First-principles data

Task: estimate the BEEF-vdW result for Cs1 K1 S1 Sr2 Te2 (Cm) (remark: doubtful: the cell and its end members may not have kept one structure).
Answer: mixing enthalpy with respect to C2/m Cs2Sr2STe2 and C2/m K2Sr2STe2 18.02 meV atom⁻¹